| crystal | symmetry | theory | remark | top optical phonon [cm⁻¹] |
|---|---|---|---|---|
| O8 Ta3 | Pmma | r²SCAN | has imaginary modes; without LO-TO splitting | 858 |
| Ce1 La1 N2 | R$\bar{3}$m | r²SCAN | without LO-TO splitting | 391 |
| LiNdTi2O6 | Pmc21 | r²SCAN | without LO-TO splitting | 816 |
| LuPS4 | P21/c | r²SCAN+rVV10 | without LO-TO splitting | 639 |
| Cu1 P1 Pt1 S2 | Cmc2$_{1}$ | r²SCAN | without LO-TO splitting | 481 |
| S4 Sc2 Sr1 | Pnma | r²SCAN | without LO-TO splitting | 374 |
| BaAlF6 | R-3m | r²SCAN | without LO-TO splitting | 588 |
| PbMgO3 | R3c | r²SCAN | without LO-TO splitting | 585 |
| β-PbO | Pbcm | r²SCAN+rVV10 | without LO-TO splitting | 443 |
| Ba3Ta6Si4O26 | P-62m | r²SCAN | without LO-TO splitting | 1197 |
| As1 Cr1 Ga1 O6 | P4$_{2}$nm | r²SCAN+U | has imaginary modes; without LO-TO splitting | 818 |
| Si1 Te3 Y1 | P$\bar{3}$1m | r²SCAN+rVV10 | without LO-TO splitting | 507 |